First-principles data

gaseous BH3(py), name: trihydrido(pyridine)boron
functional: binary-encounter-Bethe (BEB) theory on Hartree-Fock orbitals with an ωB97M-V threshold
remark: not checked against measurements
Maxwell-averaged electron ionisation rate coefficient ⟨σv⟩ at T_e = 2 eV: 3.7e-16 m³/s
Maxwell-averaged electron ionisation rate coefficient ⟨σv⟩ at T_e = 3 eV: 3e-15 m³/s
Maxwell-averaged electron ionisation rate coefficient ⟨σv⟩ at T_e = 5 eV: 1.9e-14 m³/s
Maxwell-averaged electron ionisation rate coefficient ⟨σv⟩ at T_e = 10 eV: 1e-13 m³/s

amorphous In-Ga-Zn-O (In:Ga:Zn = 1:3:6), O atom (bonded to 1 In and 3 Zn; 2.97 Å from the defect) at interstitial H (charge +1; as a hydroxyl; nearest metals Zn at 2.4 Å, Ga at 2.5 Å, Zn at 2.6 Å, Zn at 2.8 Å and Zn at 2.9 Å)
functional: LAK on r2SCAN geometries
remark: such values missed their lab check; a learned potential made the glass
¹⁷O quadrupolar coupling constant C_Q: 2.82 MHz